Calculated properties

[HSE06 ΔSCF on r2SCAN+rVV10 geometries] bare alpha-Al2O3 (0001), surface Al atom (bonded to 3 O, and to N of the adsorbate; 0.3 Å above the adsorbate-free surface's top heavy atom; one of 3 alike) beside intact adsorbed W(NtBu)2(NMe2)2, coverage 0.73 per nm² (remark: its lab check passed, but had no case like this): Al 2p3/2 core-level shift with respect to the substrate line = -0.44 eV